Computed values

1. Ta2Rh3 in Fdd2: r2SCAN mean density of states in a window of roughly ±0.2 eV centred on E_F 0.640 states/eV per atom
2. Hf₃Sn₂S₃Se₇ in P3m1, neutral S antisite on the Sn site (site 2 of 2), 45-atom cell, from the pure elements: r²SCAN+D3(BJ) formation energy E_f 2.4 eV
3. (100) neptunium surface in P4/nmm, 11.4 Å film: MS-B86bl mean density of states in a window of roughly ±0.2 eV centred on E_F 2.849 states/eV per atom
4. BaAgAsTe3 in P21/m, (110) surface, 3.9 Å film: PBEsol electron affinity χ 3.6 eV
5. In₃Ga₃SeTe₅ in Cm: HISS calculated energy gap 1.7 eV
6. Sc₄Ir₇Ge₆ in Im3̄m, substitutional Ga on the Ge site, 1 in 12: r²SCAN+SOC ΔE_sub 0.1 eV
7. Ir₄Cu₃O₁₂ in Im3̄, substitutional Rh on the Ir site, 1 in 8: r2SCAN (remark: doubtful) volume change per atom -0.204 %
8. BaCa₂RuFe₂O₉ in P3m1: HSE06 mean density of states in a window of roughly ±0.4 eV centred on E_F 0.073 states/eV per atom, spin polarization around the Fermi energy 93.43 %, maximum site-projected spin moment 3.897 μ_B
9. HfPd₂Ag in P4/mmm: r2SCAN mean density of states in a window of roughly ±0.4 eV centred on E_F 0.329 states/eV per atom
10. (101̄0) Ti₂NbRu₆Al₃ surface in P3̄m1, 7.4 Å film: PBEsol specific surface energy 2.9 J/m2
11. Ca₃Mg₄Sc in P4/mmm, substitutional Ba on the Ca site (next to 5 Ca, 8 Mg and 1 Sc), 1 in 12: PBEsol mean density of states in a window of roughly ±0.4 eV centred on E_F 0.924 states/eV per atom
12. (010) thallium manganese chloride surface in Pnma, 3.8 Å film: HSE06 ionisation energy 7.4 eV
13. orthorhombic CuGeO3 in Pmma, sheet, 2 layers: LDA (remark: not the ground state) magnetic moment 0.0 Bohr magnetons per atom
14. LaY₃Si₄ in Cm: r2SCAN E_form -0.8 eV atom⁻¹
15. MgBeGe₂P₄ in C2: TASK energy at which optical absorption first reaches 10 per micrometre 2.880 eV, reflectivity R(λ = 589 nm) 26.99 %, refractive index n (λ = 589 nm) 3.162, Im(ñ) at 589 nm 0.009, refractive index n (λ = 193 nm) 2.107, Im(ñ) at 193 nm 2.606
16. Cd₅S₂SeTe₂ in Cm: MACE-MPA-0 (machine-learned potential) bulk modulus K 41 GPa
17. (001) yttrium(III) telluride surface in Fddd, 19.3 Å film: WC electron affinity χ 4.2 eV
18. (001) Au₃GaSn surface in P2₁/m, 8.6 Å film: AM05 work function φ 4.2 eV
19. Na₂LaSbTeS₃ in Pm: PET-OMAD-S (machine-learned potential) (remark: doubtful: the cell and its end members may not have kept one structure) ΔH_mix relative to Na₂LaSbTe₄ (P2/m) and Na₂LaSbS₄ (P2/m) -7.154 meV per atom
20. ZrPdSb in Pnma: HSE06 (remark: doubtful: it includes the strain energy of another functional's geometry) E_form -1.0 eV atom⁻¹
21. (001) NbMn₄P₂ surface in P4₂/mnm, 7.2 Å film: HSE06 (remark: doubtful: it includes the strain energy of another functional's geometry) specific surface energy 2.8 J/m2
22. CdZn4Se4Te in Imm2, (010) surface, 6.2 Å film: LDA ionisation energy 5.1 eV
23. (111) MnIr₃ surface in Pm3̄m, 6.5 Å film: BEEF-vdW (remark: doubtful: it includes the strain energy of another functional's geometry) specific surface energy 2.3 J/m2
24. (010) HfSnGe₂O₈ surface in Cmmm, 9.9 Å film: SevenNet-0 (machine-learned potential) specific surface energy 1.1 J/m2